r2SCAN gives F at a vacancy trap on the Nb sublattice of tetragonal Nb4N3 in I4/mmm (energetically most favorable Nb site) (remark: not checked against measurements; the lowest interstitial has a host atom off its site, which may take a high barrier to reach) a log10 of the vacancy concentration per host atom required to trap 50% of the F at 100 °C of -28.2, a log10 of the vacancy concentration per host atom required to trap 50% of the F at 400 °C of -15.6 and a log10 of the vacancy concentration per host atom required to trap 50% of the F at 800 °C of -9.8.

PBEsol on rescaled r²SCAN geometries gives F trapped at a vacancy of Mo in MoP in P-6m2 (remark: not checked against measurements) a log10 of the vacancy concentration per host atom required to trap 50% of the F at 100 °C of -30.5, a log10 of the vacancy concentration per host atom required to trap 50% of the F at 400 °C of -17.4 and a log10 of the vacancy concentration per host atom required to trap 50% of the F at 800 °C of -11.3.

PBEsol on rescaled r²SCAN geometries predicts that F at a vacancy trap on the N sublattice of trigonal V2N in P-31m (energetically most favorable N site) (remark: not checked against measurements) has a log10 of the vacancy concentration per host atom required to trap 50% of the F at 100 °C of -19.4, a log10 of the vacancy concentration per host atom required to trap 50% of the F at 400 °C of -11.1 and a log10 of the vacancy concentration per host atom required to trap 50% of the F at 800 °C of -7.2.